Computed values

Compound & Symmetry & System & Theory & Work function φ [eV] \\
\hline
tetragonal CsPt$_4$P$_3$(102) surface & P4/mmm & - & r2SCAN+rVV10 & 4.33 \\
tetragonal ReIr$_2$(105) surface & I4/mmm & - & DFT-PBE & 5.01 \\
tetragonal BaPtHg(001) surface & P4/nmm & - & DFT (r2SCAN) & 1.87 \\
orthorhombic Ac$_2$CuSi$_2$(010) surface & Cmcm & - & DFT (r2SCAN) & 2.34 \\
BaNi12Be6 & R-3m & (01-12) surface, no spin & DFT (r2SCAN) & 4.18 \\
tetragonal La$_5$Si$_3$(001) surface & I4/mcm & - & DFT-PBE & 3.13 \\
orthorhombic LaNiIn$_4$(010) surface & Cmcm & no spin & DFT (r2SCAN) & 4.05 \\
cubic RaCuSi(100) surface & P2$_1$3 & - & DFT (r2SCAN) & 2.69 \\
La2As & I4/mmm & (112) surface & DFT-PBE & 2.78 \\
cubic Zr$_2$ReTc(311) surface & Fm$\bar{3}$m & another cut & r2SCAN+rVV10 & 3.65 \\
rhombohedral NaTi$_3$P$_4$(01$\bar{1}$8) surface & R$\bar{3}$m & - & DFT (r2SCAN) & 4.42 \\
tetragonal NaPt$_3$P(201) surface & P4/nmm & - & DFT (r2SCAN) & 4.82 \\
cubic CaThIr(110) surface & F$\bar{4}$3m & - & r2SCAN+rVV10 & 3.07 \\
orthorhombic HoSbTe(010) surface & Cmcm & - & DFT-PBE & 5.35 \\
orthorhombic AgHg(210) surface & Pmma & - & DFT (r2SCAN) & 4.17 \\
KCu2S2 & I4/mmm & (101) surface & DFT-PBE & 4.97 \\
ThAu2 & P6/mmm & (0001) surface & r2SCAN+rVV10 & 4.02 \\
cubic LaPt(111) surface & Pm$\bar{3}$m & - & r2SCAN+rVV10 & 2.58 \\
rhombohedral Sr$_4$Pd$_9$Ag$_4$H$_2$(0001) surface & R$\bar{3}$m & - & DFT (r2SCAN) & 2.00 \\
hexagonal ScBe$_2$(10$\bar{1}$1) surface & P6/mmm & - & DFT (r2SCAN) & 3.40 \\
AlB2-type BaGa2 & P6/mmm & (10-12) surface & DFT-PBE & 2.57 \\
tetragonal AcPt$_2$Si$_2$(103) surface & I4/mmm & - & DFT (r2SCAN) & 3.89 \\
Ba2SrPt2 & R-3 & (10-11) surface & DFT (r2SCAN) & 2.43 \\
orthorhombic AuGa(011) surface & Pnma & - & DFT (r2SCAN) & 4.37 \\